Computed values

BaSrHf2O6 (P4/mmm), +2% biaxial strain in the (001) plane, other dimensions held | revTPSS (remark: doubtful) | harmonic average of the effective mass of holes over crystal directions 1.253 m_0
PtS2Se2Sn (P2/m) | r²SCAN | harmonic average of the effective mass of holes over crystal directions 0.335 m_0
As4Cu6Hg3S12 (R3), under uniaxial strain of +1.5% in the [0001] direction, other dimensions fixed | PBE (remark: doubtful: the gap is so narrow that the bands may be inverted) | harmonic average of the effective mass of holes over crystal directions 0.194 m_0
Al4GaN6Y (Cm), +1% biaxial strain in (001), no Poisson relaxation | rev-vdW-DF2 (remark: doubtful) | harmonic average of the effective mass of holes over crystal directions 2.121 m_0
GeO8Si2Zr (C2) | PBEsol (remark: doubtful) | harmonic average of the effective mass of holes over crystal directions 3.122 m_0
O5Ta2 (Cmmm), -1.5% biaxial strain in (010), no Poisson relaxation | LDA | harmonic average of the effective mass of holes over crystal directions 1.957 m_0 | average in-plane stress (tensile positive) -9.945 GPa
CdHg5S6 (C2) | LDA (remark: doubtful: it relaxed to a cell whose proportions differ from the given one's by over 8%) | harmonic average of the effective mass of holes over crystal directions 0.529 m_0
rocksalt BrNa | WC | harmonic average of the effective mass of holes over crystal directions 0.979 m_0
Hf2IrAgSn2 (R3m) | LDA | harmonic average of the effective mass of holes over crystal directions 0.419 m_0 | G_H 63.20 GPa | aggregate Young's modulus Y (VRH) 165.1 GPa | single-crystal elastic constant C11 235.2 GPa | single-crystal elastic constant C12 100.4 GPa
BiSb5Se9, ultrathin sheet, uniaxially strained in-plane by +2.4%, normal to a shortest lattice vector, remaining dimensions unchanged | PBEsol (remark: doubtful) | harmonic average of the effective mass of holes over crystal directions 0.610 m_0
HgNa2O2 (I4/mmm), +2.4% biaxial strain parallel to (001) | PW91 (remark: doubtful) | harmonic average of the effective mass of holes over crystal directions 1.979 m_0
Ge7Si6Sn (R3), +0.8% biaxial strain parallel to (0001) | SCAN (remark: doubtful: the result may have an error that comes from the set-up or the analysis) | harmonic average of the effective mass of holes over crystal directions 0.147 m_0
Li2O3Te (Cc) | LDA (remark: doubtful) | harmonic average of the effective mass of holes over crystal directions 2.117 m_0
AgF2H (R-3m) | PW91 (remark: doubtful) | harmonic average of the effective mass of holes over crystal directions 5.128 m_0
AsNa6O8P (P23) | PBEsol (remark: doubtful) | harmonic average of the effective mass of holes over crystal directions 4.800 m_0
Ge3Si7 (Cm), uniaxially strained by -2.4% along [010] | RPBE (remark: doubtful: the gap is so narrow that the bands may be inverted) | harmonic average of the effective mass of holes over crystal directions 0.183 m_0
BaLa2O6Zr (P21/c), under uniaxial strain of -3% in the [010] direction, other dimensions fixed | PBEsol (remark: doubtful) | harmonic average of the effective mass of holes over crystal directions 2.774 m_0
Al4MgO8Zn (Cm), -0.75% biaxial strain parallel to (001) | PBE+D3 (remark: doubtful) | harmonic average of the effective mass of holes over crystal directions 3.230 m_0
MoS2, ultrathin sheet | rev-vdW-DF2 (remark: doubtful) | harmonic average of the effective mass of holes over crystal directions 0.570 m_0
ScGaO3 (C2/m) | PBEsol (remark: doubtful) | harmonic average of the effective mass of holes over crystal directions 1.329 m_0
CaO6SrTi2 (Pmm2) | r2SCAN+rVV10 (remark: doubtful) | harmonic average of the effective mass of holes over crystal directions 1.332 m_0
GeO6Si2 (C222), -1.2% biaxial strain parallel to (100) | PBEsol (remark: doubtful) | harmonic average of the effective mass of holes over crystal directions 2.732 m_0
MoO6W (Amm2) | vdW-DF-C09 (remark: doubtful) | harmonic average of the effective mass of holes over crystal directions 1.605 m_0
CdBiS2Cl (Pnma), -2% biaxial strain in the (100) plane | PBEsol | harmonic average of the effective mass of holes over crystal directions 3.734 m_0 | E(ε) − E(0) 4.068 meV per atom | average in-plane stress (tensile positive) -1.355 GPa
Pb2SnTiO6 (P4mm) | PBEsol | harmonic average of the effective mass of holes over crystal directions 0.653 m_0
AlN4Sc2Y (I-4m2) | PBEsol | harmonic average of the effective mass of holes over crystal directions 0.317 m_0
VF2 (P42/mnm) | WC | harmonic average of the effective mass of holes over crystal directions 3.067 m_0 | highest spin magnetic moment among all atomic sites 2.208 μ_B
Al3Ga2InN6 (Cm) | r²SCAN | harmonic average of the effective mass of holes over crystal directions 0.765 m_0
HgMg3S4 (P3m1), keeping the Cd3HgS4 lattice | r²SCAN | harmonic average of the effective mass of holes over crystal directions 0.501 m_0
Ruddlesden-Popper O4SnSr2 (I4/mmm), -2.4% biaxial strain parallel to (100) | PBEsol | harmonic average of the effective mass of holes over crystal directions 1.291 m_0 | average in-plane stress (tensile positive) -7.558 GPa
BaO3Ti (Pm-3m), keeping the SrTiO3 lattice | PBEsol (remark: doubtful) | harmonic average of the effective mass of holes over crystal directions 1.053 m_0
Cl6SnZr (P-31m) | LDA | harmonic average of the effective mass of holes over crystal directions 0.721 m_0